compound, space group, method, lowest ω_opt(Γ) (< 0 if imaginary) [cm⁻¹]
GaPt4Fe3, "Pmmm, orthorhombic", PET-OMat-S (machine-learned potential), 58.91